Simulation summary

Task: estimate the PBEsol result for CoLaSb₂(100) in P4/nmm (4.3 Å film).
Answer: VBM depth below vacuum 4.18 eV

Task: estimate the r2SCAN result for a sheet of ZrSeTe.
Answer: VBM depth below vacuum 5.07 eV